* monoclinic Y8FeGa2 (space group C2/m, #12): DFT-LDA (remark: doubtful: it includes the strain energy of another functional's geometry) formation energy per atom -0.20 eV per atom
* tetragonal LiFeCl4 (space group I-4, #82): SCAN+rVV10 me* 6.35 m_e
* cubic perovskite strontium ferrate(IV) (space group Pm-3m, #221), neutral Fe vacancy defect (VFe), relative to the pure elements, supercell of 35 atoms: hybrid DFT (HSE06) (remark: doubtful: it includes the strain energy of another functional's geometry) defect formation energy 7.42 eV
* monoclinic In2Al3GaP6 (space group Cm, #8): DFT (r2SCAN) D_calc 3.501 g/cm^3, mean NN distance 2.323 Å, length of lattice vector a 13.46 Å, lattice constant b 3.939 Å, c-axis length 11.31 Å, conventional unit cell angle β 116.4 degrees
* ferroelectric LiNbO3 (space group R3c), Ge substituting for Nb, 1 in 8: DFT (r2SCAN) total magnetization of the cell 1 μB, largest on-site spin moment 0.248 μB
* monoclinic Y2Ru2BSi2 (space group C2/m, #12), substitutional C impurity at the B site (CB), on 1 of 4 sublattice sites: DFT (r2SCAN) electronic DOS in a window of about ±0.4 eV centered on the Fermi energy 0.390 states/eV per atom
* Heusler TiFe2Si: PET-OMat-S (machine-learned potential) volume per atom 11.5 Å3/atom
* (110) tetragonal Nb5Mo4Ru surface (space group P4/mmm, #123), 4.5 Å slab: hybrid DFT (HSE06) calculated band gap 0.00 eV